Mn3Pd7 (space group C2/m), (010) slab, outermost layer Mn3Pd7, subsurface Mn3Pd7
functional: r2SCAN
surface energy γ: 1.70 J/m²

OSc4Y (space group Cmcm), (100) slab, outermost layer OSc4Y, subsurface OSc4Y
functional: r2SCAN
surface energy γ: 1.05 J/m²

GdKNaO5Ta (space group P4/nmm), V_Na⁰ defect, Na-rich
functional: r2SCAN
formation energy before relaxation: 4.60 eV
ΔM_net: -1 μ_B

CdPPd5 (space group P4/mmm), (100) slab, outermost layer a half layer of Pd2Cd, subsurface Pd3P
functional: r2SCAN
surface energy γ: 1.53 J/m²

B5NaO9Pb (space group P21/c), Tl_Pb defect, in the growth that favours it most
functional: r2SCAN with HSE06 band edges
charge-state +1 formation energy (EF at the VB maximum): -0.53 eV
charge-state 0 formation energy (EF at the VB maximum): 1.18 eV
charge-state -1 formation energy (EF at the VB maximum): 3.13 eV

chalcostibite-type copper antimony diselenide, (100) slab, outermost layer 2 Se, subsurface Sb, from the bulk band edges
functional: r2SCAN+rVV10
VBM depth below vacuum: 5.06 eV
lab value: CuSbSe2 (Pnma): ionisation energy = 4.88 eV (hydrazine solution-processed film)

Na2W2O7 (sodium ditungstate) (space group Cmc21), (010) slab, outermost layer Na, subsurface O
functional: r2SCAN
Δz of surface Na (positive away from the slab center): -0.37 Å

HfO2 (hafnium oxide) (space group Pca21), F_O–Zr_Hf center
functional: HSE06
remark: some electrons of F_O–Zr_Hf(-3) may be the host's own
net spin moment at charge -3: 0 μ_B